| compound | symmetry | theory | ε_1 at 633 nm | imaginary relative permittivity (2nk) at 633 nm |
|---|---|---|---|---|
| Bi2Hf6Pd | #189 | r²SCAN | -0.82 | 21 |
| AgLa4 | #139 | r²SCAN | -6.1 | 21 |
| YPt3Ga2 | P63/mmc | r²SCAN | -3.8 | 8.7 |
| AuIrMg2 | #225 | r²SCAN | -11 | 14 |